First-principles data

We ran HSE06 on a neutral Li vacancy in LiCa2RuO6 [P21/c] (40-atom cell, from the pure elements) (remark: doubtful: it includes the strain energy of another functional's geometry) and found that its energy of formation is 5.10 eV.
We ran rev-vdW-DF2 on Sb2S2Te [R-3m, No. 166] and found that its wavenumber of the lowest-lying optical phonon at the Brillouin zone centre (negative if imaginary) is 51.14 cm^-1.
When the Sc6IrCo5 (010) surface [Cmmm, No. 65] (13.1-Å-thick slab) is calculated with vdW-DF-cx (remark: doubtful), the spin polarisation near the Fermi level is -14.40 %.
When the CoSn4 (010) surface [Ccce, No. 68] (17.2-Å-thick slab) is calculated with r2SCAN (remark: doubtful: this method may have relaxed the cell to another structure than the given one), the surface energy per unit area is 0.54 J m⁻².